Mg3V2Se8 in R-3m, #166
functional: PET-OMAD-S (machine-learned potential)
volume per atom: 24.7 A^3/atom

NbTi2Te6 in C2/m
functional: hybrid DFT (HSE06)
computed energy band gap: 0.00 eV

CH3Br in Cmc2_1, #36
functional: r2SCAN+D3(BJ)
E_f: -0.27 eV atom⁻¹

TaN in P-62m
functional: DFT (r2SCAN)
electronic density of states near the Fermi level (within about 0.2 eV): 0.086 states/eV per atom